Simulation summary

Compound  Space group  Case  Method  Remark  ΔHf [eV/atom]
In₃TiSn₂O₆  C2/m, No. 12  C2/m ordering, 56% unlike pairs  HSE06  doubtful: it includes the strain energy of another functional's geometry  -1.37